Computed values

KLa2TaO6 (space group R3), Ba substituting for K, 1 in 4 by r2SCAN+D3(BJ) -> net spin moment of the cell 1 μB, largest spin moment on one atom 0.247 μB
Mg6CdZnO8 (space group C2/m, #12), N_O center (site 3 of 4), 12.5% N by DFT-r2SCAN -> net spin moment of the cell 1 μB, largest spin moment on one atom 0.695 μB
α-nickel(II) molybdate, Sb_Ni center (site 2 of 2), 1 in 4 by DFT-r2SCAN -> net spin moment of the cell 5 μB, largest spin moment on one atom 1.682 μB
SrMg2H6 (space group P4/mmm), neutral Mg vacancy, 72-atom cell by DFT-r2SCAN (remark: doubtful: the moment doesn't fit the electron count, so bands are partly filled on this k-mesh) -> net spin moment of the cell 0.963 μB, largest spin moment on one atom 0.702 μB